DFT results

## substrate-free HfO2 film 5 cation layers thick, cut parallel to the (101) plane of the tetragonal P42/nmc crystal, indexing cell 3.6 Å × 3.6 Å × 5.2 Å, NH3 uptake of 3 per 45 Å² per side
one-shot HSE06 on r2SCAN+rVV10 orbitals and geometries results
remark: not checked against measurements; it may have no barrier to the lower form; sensitive to the arrangement of H; only metastable; the k-mesh can miss a band edge
ionisation energy (mean of both faces): 5.16 eV
EA (average of both surfaces): 0.69 eV
calculated band gap Eg (counting any surface states): 4.46 eV

## free-standing (100) slab of polar orthorhombic (Pca21) HfO2 with 6 cation layers, polar c axis, 1×2 surface cell (51 Å²), unpassivated, 2 Y_Hf + 1 V_O per cell, Y in the surface cation layer
r2SCAN+rVV10 results
remark: not checked against measurements; the doped film is only metastable; the k-mesh can miss a band edge
IE (dopant-side face): 6.48 eV
E_vac − E_VBM at the far surface: 7.67 eV
dopant-side electron affinity: 2.24 eV
electron affinity of the far surface: 3.43 eV
calculated band gap Eg (counting any surface states): 4.25 eV

## free-standing (101) slab of polar orthorhombic (Pca21) Hf0.5Zr0.5O2 with 12 cation layers, adsorbate-free, polar along c, Hf and Zr ordered in alternate layers
r2SCAN+rVV10 results
remark: the same calculation in HSE06 missed its lab check; it may have no barrier to the lower form; only metastable; the k-mesh can miss a band edge
ionisation potential from the bulk valence band maximum at the positively polarised face: 4.99 eV
E_vac − E_VBM(bulk) at the negative polar surface: 8.34 eV

## a free-standing (011) film of 8 cation layers cut from monoclinic (P21/c) ZrO2, at +1.5% biaxial strain, bare
one-shot HSE06 on r2SCAN+rVV10 orbitals and geometries results
remark: not checked against measurements; the k-mesh can miss a band edge
ionisation energy (mean of both faces): 6.95 eV
EA (average of both surfaces): 1.72 eV
calculated band gap Eg (counting any surface states): 5.23 eV

## (11-20)-cut slab of B4 (wurtzite, P63mc) ZnO with 10 cationic layers and vacuum on both sides, adsorbate: O as peroxide, atoms added per face per cell: 1, cell area: 29 Å²
one-shot HSE06 on r2SCAN+rVV10 orbitals and geometries results
remark: this method missed its lab check; the k-mesh can miss a band edge
E_vac − E_VBM(bulk) averaged over both surfaces: 7.75 eV

## a free-standing (010) film of 12 cation layers cut from θ (C2/m) Al2O3, indexed on a 11.8 × 2.9 × 5.6 Å cell, bare
one-shot HSE06 on r2SCAN+rVV10 orbitals and geometries results
remark: this method missed its lab check; the k-mesh can miss a band edge
ionisation energy from the bulk band edge (face with the higher vacuum level): 8.50 eV
ionisation energy I from bulk Ev at the face with lower E_vac: 8.37 eV

## a free-standing (-111) film of 6 cation layers cut from monoclinic (P21/c) Hf0.5Zr0.5O2, Hf and Zr in alternate planes, bare, doped with 1 Sr for Hf and 1 O vacancy per 44 Å² cell, dopants in the outermost cation layer
one-shot HSE06 on r2SCAN+rVV10 orbitals and geometries results
remark: not checked against measurements; the k-mesh can miss a band edge
IE (dopant-side face): 6.29 eV
E_vac − E_VBM at the far surface: 7.59 eV
dopant-side electron affinity: 1.14 eV
electron affinity of the far surface: 2.44 eV
calculated band gap Eg (counting any surface states): 5.14 eV

## a free-standing (01-12) film of 8 cation layers cut from α (corundum, R-3c) Ga2O3, indexed on a 5.0 × 5.0 × 13.4 Å cell, with 1 HF taken up on each face per 27 Å² cell
r2SCAN+rVV10 results
remark: the same calculation in HSE06 missed its lab check; sensitive to the arrangement of H; the k-mesh can miss a band edge
E_vac − E_VBM(bulk) averaged over both surfaces: 8.62 eV

## substrate-free SnO2 film (tetragonal rutile, P42/mnm) with (110) orientation and 3 layers of cations, clean surface
r2SCAN+rVV10 results
remark: not checked against measurements; the k-mesh can miss a band edge
ionisation energy (mean of both faces): 7.58 eV
EA (average of both surfaces): 6.28 eV
calculated band gap Eg (counting any surface states): 1.30 eV

## free-standing (110) film of 10 cation layers cut from zinc blende (F-43m) AlN, Miller indices referred to a 4.4 × 4.4 × 4.4 Å cell, 2×2 surface cell, 3 HF adsorbed per 54 Å² cell on each surface
r2SCAN+rVV10 results
remark: the same calculation in HSE06 missed its lab check; sensitive to the arrangement of H; the k-mesh can miss a band edge
E_vac − E_VBM(bulk) averaged over both surfaces: 7.99 eV

## free-standing (-111) slab of monoclinic (P21/c) Hf0.5Zr0.5O2 with 6 cation layers, Hf and Zr in alternate planes, bare, doped with 1 Ge for Hf per 44 Å² cell, dopants in the second cation layer
r2SCAN+rVV10 results
remark: not checked against measurements; the k-mesh can miss a band edge
IE (dopant-side face): 6.74 eV
E_vac − E_VBM at the far surface: 6.84 eV
dopant-side electron affinity: 2.80 eV
electron affinity of the far surface: 2.90 eV
calculated band gap Eg (counting any surface states): 3.93 eV

## a free-standing (001) film of 10 cation layers cut from rutile (P42/mnm) TiO2, 2×2 cell, with 2 H2O taken up on each face per 84 Å² cell
r2SCAN+rVV10 results
remark: the same calculation in HSE06 missed its lab check; sensitive to the arrangement of H; the k-mesh can miss a band edge
E_vac − E_VBM(bulk) averaged over both surfaces: 7.06 eV